First-principles data

r2SCAN+rVV10 predicts that Rb5K3H8 in R-3m has an in-plane electron effective mass m*_ab of 0.55 m₀ and an electron effective mass along the c axis of 0.48 m₀.

r2SCAN+U predicts that Pt2NiMgO6 in Cmmm has an electron effective mass along the c axis of 1.3 m₀, an electron effective mass m_e* along the b direction of 1.7 m₀ and a conduction-band effective mass along a of 5.1 m₀.

r2SCAN+rVV10 gives Mg2SeBr2 in P-3m1 an in-plane electron effective mass m*_ab of 0.35 m₀ and an electron effective mass along the c axis of 0.87 m₀.

r2SCAN+rVV10 predicts that Ba5As4 in Cmce has an electron effective mass m_e* along the b direction of 1.4 m₀, an electron effective mass along the c axis of 1.8 m₀ and a conduction-band effective mass along a of 9.5 m₀.

DFT (r2SCAN) gives Ag2CuN4O12 in P-1 a conduction-band effective mass at 9° from [1−11] of 19 m₀.

DFT (r2SCAN) predicts that TiCdNa2O4 in I-4 has an in-plane electron effective mass m*_ab of 0.67 m₀ and an electron effective mass along the c axis of 0.64 m₀.

DFT (r2SCAN) gives Bi2PtFeZr2 in I-42d an in-plane electron effective mass m*_ab of 0.44 m₀ and an electron effective mass along the c axis of 0.42 m₀.

r2SCAN+rVV10 predicts that Tl2HCl3 in P-1 has a m_e* at 5° from b of 0.43 m₀, a conduction-band effective mass at 29° from [101] of 0.55 m₀ and a conduction-band effective mass at 12° from [10−1] of 1.3 m₀.